Computed values

Within HSE06 + Boltzmann transport with a constant relaxation time, WBe12 (#139) (r²SCAN geometry) (remark: the same calculation in r2SCAN missed its lab check on Hall coefficients for a constant mean free path; a component's sign depends on the scattering that is assumed) is found to have an ordinary weak-field Hall coefficient at 295 K (negative if electron-like) (field along a) of 3.25 ×10⁻¹⁰ m³/C, an ordinary weak-field Hall coefficient at 295 K (negative if electron-like) (field along c) of 9.27 ×10⁻¹⁰ m³/C and an ordinary weak-field Hall coefficient at 295 K (negative if electron-like) (averaged over directions) of 5.25 ×10⁻¹⁰ m³/C. Within HSE06 + Boltzmann transport with a constant relaxation time, SrSn (#63) (geometry optimized at the r²SCAN level, axis convention c < a < b) (remark: the same calculation in r2SCAN missed its lab check on Hall coefficients for a constant mean free path; the mean Hall coefficient's sign depends on the scattering that is assumed; so anisotropic that a polycrystal's value can lie far from the mean) is found to have an ordinary weak-field Hall coefficient at 295 K (negative if electron-like) (field along a) of -9.57 ×10⁻¹⁰ m³/C, an ordinary weak-field Hall coefficient at 295 K (negative if electron-like) (field along b) of 15.9 ×10⁻¹⁰ m³/C, an ordinary weak-field Hall coefficient at 295 K (negative if electron-like) (field along c) of 2.92 ×10⁻¹⁰ m³/C and an ordinary weak-field Hall coefficient at 295 K (negative if electron-like) (averaged over directions) of 3.07 ×10⁻¹⁰ m³/C.